At the HSE06 level, SrPdF6 (11-20) (R-3m) (10.9 Å thick film) shows a calculated smallest direct gap of 4.105 eV.
According to TASK, TaTcIrAl (110) (F-43m) (13.1 Å thick film) has a work function of 4.37 eV.
According to PET-OMat-S (machine-learned potential), InAl5PAs5 (Cm) has an elastic Debye temperature θD of 362.8 K.
According to r2SCAN, a B atom occupying a Ga lattice site (site 2 of 4) in InGa4AlP6 (Pmm2) (1 out of 8) has a cell length a of 3.848 Å, a unit cell dimension b of 3.851 Å, a unit-cell edge length c of 16.43 Å, an average distance from the dopant site to its 4 nearest neighbors of 2.068 Å and an atomic volume change ΔΩ/Ω0 of -4.087 %.
According to PET-OMAD-S (machine-learned potential), a neutral H interstitial in Sr2Au3Al4Sb (P-4m2) (30-atom cell, from the pure elements) has an E_form of 0.02 eV.
At the PET-OMAD-S (machine-learned potential) level, Ca4GeS5 (I4) shows a C44 of 26.62 GPa, a νH of 0.233, a polycrystalline longitudinal sound velocity of 5.984 km s⁻¹, a polycrystalline transverse sound velocity of 3.529 km s⁻¹ and an elastic Debye temperature θD of 415.6 K.
According to mBEEF, Ti5C3Si2 (R-3m) has an electronic DOS in a window of about ±0.4 eV centered on the Fermi energy of 0.327 states/eV per atom.
At the PBEsol level, a neutral N-site vacancy (next to 1 Ge, 2 Si and 1 Zr) in ZrGe2Si3N8 (Imm2) (cell size N_atoms = 28) shows a calculated widest band gap in the vicinity of the Fermi level of 0.594 eV and a calculated gap between the highest occupied and lowest unoccupied levels of 0.000 eV.
At the HSE06 level, UHg2 (P6/mmm) (remark: doubtful: it includes the strain energy of another functional's geometry) shows a formation energy of -0.26 eV per atom. In experiments on it, the formation enthalpy is -3.9 kcal/mol.
At the PET-OMat-S (machine-learned potential) level, YFeCrSi2 (100) (I-4m2) (7.7 Å thick film) shows a surface energy γ of 1.93 J/m².
At the PBEsol level, TiMnRuAl (F-43m) shows an average volume per atom of 13.3 Å³ per atom.
At the PBEsol level, Zn4SSeTe2 (P-4m2) shows an average volume per atom of 24.2 Å³ per atom.
At the LDA level, a S atom occupying a Se lattice site in 2H-niobium(IV) selenide (1 out of 16) (remark: doubtful: it includes the strain energy of another functional's geometry) shows a substitutional energy of -0.52 eV.
At the N12 level, the (11-20) surface of BaLaAu2Sn2 (P-3m1) (9.6 Å film) shows an electronic DOS in a window of about ±0.2 eV centered on the Fermi energy of 0.606 states/eV per atom.
At the N12 level, a Br atom occupying a C lattice site in rhombohedral trinickel carbide (1 out of 8) shows a substitutional energy of 3.66 eV.
According to SevenNet-0+D3(BJ) (machine-learned potential), Rb6TeSe5 (P31m) (remark: doubtful: it relaxed to a cell whose proportions differ from the given one's by over 8%) has a polycrystalline transverse sound velocity of 1.676 km s⁻¹ and an elastic Debye temperature θD of 164.3 K.
At the HSEsol level, a (11-20) film of CuCoS2 (about 12 Å thick (on the ordered crystal's own axes)) shows a calculated smallest direct gap of 1.422 eV.
At the r2SCAN+SOC level, HfMoCr4 (F-43m) shows an electronic DOS in a window of about ±0.4 eV centered on the Fermi energy of 0.984 states/eV per atom.
According to HSE06, HfCu2 (10-11) (P6/mmm) (6.7 Å thick film) has a work function of 3.87 eV.
According to r2SCAN, a neutral Be-site vacancy in BeCd3S2Te2 (R3m) (cell size N_atoms = 32) has a maximum host-atom displacement Δr_max of 0.154 Å.
At the HISS level, the (001) surface of TiNb10 (C2/m) (12.3 Å film) shows an electronic DOS in a window of about ±0.2 eV centered on the Fermi energy of 1.032 states/eV per atom.
According to r2SCAN, a Co atom occupying a Ni lattice site in Mg5Ni (P-62m) (1 out of 6) has a substitutional energy of 0.82 eV.
According to SevenNet-l3i5 (machine-learned potential), BaPbAl4O8 (Pm) has a formation energy of -2.78 eV per atom.
According to r2SCAN, Sc3CoCu2 (110) (P4/mmm) (8.9 Å thick film) has a magnetization M of 0.08 μB per atom.
At the PBEsol level, Ca3PdGa3Sn2 (P-62m) shows an electronic DOS in a window of about ±0.4 eV centered on the Fermi energy of 0.389 states/eV per atom.
According to MACE-MPA-0 (machine-learned potential), TaMoN2 (11-20) (P-3m1) (4.3 Å thick film) has a surface energy γ of 2.22 J/m².
At the HISS level, Zn substituting for Mg in Mg3Y3PtPd2 (P31m) (1 in 9) shows an electronic DOS in a window of about ±0.4 eV centered on the Fermi energy of 0.564 states/eV per atom.
At the mBJ level, MoWO6 (P-1) shows a calculated band gap Eg of 2.24 eV.
According to r2SCAN, a film with its surfaces parallel to the (110) planes of iron disilicide (~8 Å thick, outermost Fe replaced by Mn) has an electronic DOS in a window of about ±0.2 eV centered on the Fermi energy of 0.497 states/eV per atom, a spin polarisation in the vicinity of the Fermi level of -52.01 % and a largest local spin magnetic moment μ_spin of 3.081 μ_B.
At the r2SCAN level, a neutral Ba-on-Cu antisite defect in Ba2CuO2F2 (I4/mmm) (pure-element reservoirs, 35-atom supercell) shows an E_form of -0.10 eV.
According to PBEsol, PuPt2Si2 (P4/nmm) (remark: not the ground state) has an average volume per atom of 17.1 Å³ per atom.
At the r2SCAN+SOC level, an As atom occupying a Te lattice site in Ti2Te3 (R-3) (1 out of 18) shows an electronic DOS in a window of about ±0.4 eV centered on the Fermi energy of 0.708 states/eV per atom.